DFT (LDA) gives C8H2I4O4 (C2/m, no. 12) (pressure: 4.5 GPa) a hole effective mass m_h* harmonically averaged over directions of 0.654 m_0.
r2SCAN+D3(BJ) predicts that C14H12Br4 (P-1, no. 2) (pressure: 1.5 GPa) has a hole effective mass m_h* harmonically averaged over directions of 1.264 m_0.
DFT (LDA) gives C16H12Se2 (P21/c, no. 14) (remark: doubtful) a hole effective mass m_h* harmonically averaged over directions of 5.224 m_0.
SG4 predicts that Ba2InGaO5 (Cm) has a hole effective mass m_h* harmonically averaged over directions of 3.819 m_0.
r2SCAN+D3(BJ) gives NaC9H7O7 (P-1, no. 2) (remark: doubtful) a hole effective mass m_h* harmonically averaged over directions of 2.442 m_0.
GAM predicts that N2O (Pnma) (at 8 GPa) (remark: doubtful) has a hole effective mass m_h* harmonically averaged over directions of 3.098 m_0.
DFT-PBEsol predicts that Cs2GeCl5Br (I4mm) (+3% uniaxial strain along [001]) has a hole effective mass m_h* harmonically averaged over directions of 1.379 m_0, an energy relative to the unstrained structure of 0.537 meV atom⁻¹ and a uniaxial normal stress (compression negative) of 0.363 GPa.
DFT-r2SCAN predicts that Bi2O9Si3 (P63/m, no. 176) (pressure: 2 GPa) has a hole effective mass m_h* harmonically averaged over directions of 1.700 m_0.
r2SCAN+D3(BJ) gives At2ClLa (R3m, no. 160) ((0001) plane strained biaxially by +2%) a hole effective mass m_h* harmonically averaged over directions of 0.533 m_0, an energy relative to the unstrained structure of 7.229 meV atom⁻¹ and a mean in-plane stress σ_∥ (positive = tensile) of 1.485 GPa.
PBEsol+D3 gives Cs2HgRb2Sb2 (R-3m, no. 166) (ε_biax = +2% in the (0001) plane, all other strains zero) a hole effective mass m_h* harmonically averaged over directions of 1.207 m_0.
DFT (LDA) predicts that GaAl5P4As2 (Cm) has a hole effective mass m_h* harmonically averaged over directions of 0.337 m_0.
DFT-PBEsol gives Mg2Cd2TeSe3 (Cm) (remark: doubtful) a hole effective mass m_h* harmonically averaged over directions of 0.617 m_0.
rev-vdW-DF2 predicts that Sn3GeS4Se4 (P2/m) has a hole effective mass m_h* harmonically averaged over directions of 1.075 m_0.
r2SCAN+rVV10 gives carbon disulphide (P42/mnm, no. 136) ((001) plane strained biaxially by +1.5%) (remark: doubtful) a hole effective mass m_h* harmonically averaged over directions of 1.308 m_0.
DFT-PBEsol predicts that In4O8Si (C2/m, no. 12) (remark: doubtful) has a hole effective mass m_h* harmonically averaged over directions of 3.611 m_0.
GLLB-SC predicts that HfIn2MgO6 (R-3, no. 148) (-1.5% strain applied along the [1-100] axis) (remark: doubtful) has a hole effective mass m_h* harmonically averaged over directions of 1.859 m_0.